First-principles data

According to r2SCAN+rVV10, Hg2SiF5 (Cm) has a mean Bader charge (Hg) of 0.47 e, a mean Bader charge (Si) of 3.40 e and a mean Bader charge (F) of -0.87 e.